{"compound": "Sr2GeSe2S2(010)", "space_group": "Ama2, #40", "system": "outermost layer S, subsurface 2 Se, Ge, Sr, S and 2 Sr, from the bulk band edges", "method": "HSE06", "conduction band minimum below the vacuum level [eV]": 5.2}
{"compound": "CdI2-type magnesium iodide(10-11)", "space_group": "P-3m1, #164", "system": "outermost layer I, subsurface Mg, from the bulk band edges", "method": "r2SCAN+rVV10", "conduction band minimum below the vacuum level [eV]": 3.0}
{"compound": "K2Co(HPO3)2·2H2O(001)", "space_group": "C2/m, #12", "system": "outermost layer H, subsurface O, from the bulk band edges", "method": "HSE06", "conduction band minimum below the vacuum level [eV]": 1.0}
{"compound": "Sr3Ge2As4(100)", "space_group": "P2_1/c, #14", "system": "outermost layer Sr (out of SrGe), subsurface half a plane of As, Ge, 2 Sr, Ge (out of SrGe) and As, from the bulk band edges", "method": "HSE06", "conduction band minimum below the vacuum level [eV]": 0.7}
{"compound": "KLi2(OH)3(10-1)", "space_group": "P2_1/m, #11", "system": "outermost layer H, subsurface KH, from the bulk band edges", "method": "r2SCAN+rVV10", "conduction band minimum below the vacuum level [eV]": -0.8}
{"compound": "RbCrV2O7(210)", "space_group": "P2/c, #13", "system": "outermost layer 2 O, subsurface O, from the bulk band edges", "method": "HSE06", "conduction band minimum below the vacuum level [eV]": 4.6}
{"compound": "AgGaSeS(11-1)", "space_group": "Cc, #9", "system": "outermost layer Ag, subsurface S, from the bulk band edges", "method": "HSE06", "conduction band minimum below the vacuum level [eV]": 4.1}
{"compound": "Cu2In2Te3S", "space_group": "C2", "system": "(001) surface, ending in half a plane of Te over Cu, from the bulk band edges", "method": "HSE06", "conduction band minimum below the vacuum level [eV]": 4.4}
{"compound": "BaO3(011)", "space_group": "Aea2, #41", "system": "outermost layer half a plane of O, subsurface half a plane of Ba and O, from the bulk band edges", "method": "HSE06", "conduction band minimum below the vacuum level [eV]": 0.3}
{"compound": "BaMn(PO4)F2(12-1)", "space_group": "P2_1/c, #14", "system": "outermost layer O, subsurface O, BaOF, O (out of OF) and P, from the bulk band edges", "method": "r2SCAN+U", "conduction band minimum below the vacuum level [eV]": 5.1}
{"compound": "Y2MgHfO6(010)", "space_group": "P2_1/c, #14", "system": "outermost layer half a plane of O, subsurface half a plane of O and YO, from the bulk band edges", "method": "HSE06", "conduction band minimum below the vacuum level [eV]": 1.7}
{"compound": "BaMn2O3(001)", "space_group": "Immm, #71", "system": "outermost layer BaO, subsurface Mn, from the bulk band edges", "method": "r2SCAN+U", "conduction band minimum below the vacuum level [eV]": 0.5}
{"compound": "Sr3In(BO3)3", "space_group": "R-3", "system": "(31-42) surface, ending in SrO (out of Sr3B3O5) over O, O, Sr2B3O4 (out of Sr3B3O5) and 2 O, from the bulk band edges", "method": "r2SCAN", "conduction band minimum below the vacuum level [eV]": 1.4}
{"compound": "RbLi6(BO3)2F(031)", "space_group": "Pnma, #62", "system": "outermost layer 0.5 F (out of Li2B2O2F), subsurface half a plane of Rb, 0.5 Li (out of 2 Li), 1.5 Li (out of 2 Li), half a plane of Rb, O, LiO, O, Li2B2O2F0.5 (out of Li2B2O2F) and LiO, from the bulk band edges", "method": "r2SCAN", "conduction band minimum below the vacuum level [eV]": 0.1}
{"compound": "Rb2BeF4", "space_group": "Pnma", "system": "(100) surface, ending in Rb over F, from the bulk band edges", "method": "r2SCAN", "conduction band minimum below the vacuum level [eV]": -1.1}
{"compound": "Cu4CdZnSn2S8(102)", "space_group": "P-42m, #111", "system": "outermost layer Cu2CdSnS4, subsurface S, from the bulk band edges", "method": "r2SCAN", "conduction band minimum below the vacuum level [eV]": 5.1}
{"compound": "LiCa2InGe2", "space_group": "Pnma", "system": "(101) surface, ending in Li over LiGe, from the bulk band edges", "method": "r2SCAN", "conduction band minimum below the vacuum level [eV]": 3.0}
{"compound": "LaTiSbO6(10-12)", "space_group": "P-31c, #163", "system": "outermost layer 2 O, subsurface 2 O and TiSb, from the bulk band edges", "method": "r2SCAN", "conduction band minimum below the vacuum level [eV]": 4.0}
{"compound": "Ca5Cu6O12(010)", "space_group": "P2/c, #13", "system": "outermost layer 2 Ca (out of 5 Ca), subsurface 2 O and 2 O, from the bulk band edges", "method": "r2SCAN", "remark": "The ionisation energy lies outside the usual range, so it may be wrong", "conduction band minimum below the vacuum level [eV]": 2.2}
{"compound": "HgBeSe2(101)", "space_group": "I-42d, #122", "system": "outermost layer half a plane of Hg, subsurface Se, from the bulk band edges", "method": "HSE06", "conduction band minimum below the vacuum level [eV]": 4.3}
{"compound": "full-Heusler Ru2CrGe(100)", "system": "outermost layer CrGe, subsurface 2 Ru, from the bulk band edges", "method": "r2SCAN", "conduction band minimum below the vacuum level [eV]": 3.0}
{"compound": "ZnAl2GeN4(110)", "space_group": "I-42m, #121", "system": "outermost layer N, subsurface 2 Al, from the bulk band edges", "method": "HSE06", "conduction band minimum below the vacuum level [eV]": 2.6}
{"compound": "ordered In0.5Al0.5As(01-18)", "space_group": "R3m, #160", "system": "outermost layer InAlAs, subsurface As, from the bulk band edges", "method": "r2SCAN+rVV10", "conduction band minimum below the vacuum level [eV]": 4.0}
{"compound": "TlScMo2O8(0001)", "space_group": "P-3m1, #164", "system": "outermost layer half a plane of Tl, subsurface O, from the bulk band edges", "method": "HSE06", "conduction band minimum below the vacuum level [eV]": 3.2}
{"compound": "PbBiO(AsO4)", "space_group": "C2/m, #12", "system": "(11-1) slab, outermost layer Pb, subsurface O, from the bulk band edges", "method": "HSE06", "conduction band minimum below the vacuum level [eV]": 2.6}
{"compound": "Sr2Ni(PO4)2", "space_group": "P21/c", "system": "(010) surface, ending in Sr over O, from the bulk band edges", "method": "r2SCAN+U", "conduction band minimum below the vacuum level [eV]": 1.5}
{"compound": "Ni(N2H5)2(SO4)2", "space_group": "P-1", "system": "(001) surface, ending in H over H and 2 O, from the bulk band edges", "method": "HSE06", "conduction band minimum below the vacuum level [eV]": 1.4}
{"compound": "cobalt diphosphide (CoP2)", "space_group": "P2_1/c, #14", "system": "(100) slab, outermost layer P, subsurface Co, from the bulk band edges", "method": "r2SCAN", "conduction band minimum below the vacuum level [eV]": 5.0}
{"compound": "CoPt3O6(021)", "space_group": "Cmmm, #65", "system": "outermost layer 2 O, subsurface O, from the bulk band edges", "method": "r2SCAN+U", "conduction band minimum below the vacuum level [eV]": 5.1}
{"compound": "Mg5SeS4", "space_group": "I4/mmm", "system": "(112) surface, ending in MgS over MgS, MgS and MgS, from the bulk band edges", "method": "HSE06", "conduction band minimum below the vacuum level [eV]": 2.4}
{"compound": "K2Fe(SO4)F3(100)", "space_group": "Pbcn, #60", "system": "outermost layer K, subsurface F, from the bulk band edges", "method": "r2SCAN+U", "conduction band minimum below the vacuum level [eV]": 3.2}
{"compound": "Cd2Ge2As3P(110)", "space_group": "C2, #5", "system": "outermost layer half a plane of As, subsurface Cd, from the bulk band edges", "method": "HSE06", "conduction band minimum below the vacuum level [eV]": 3.8}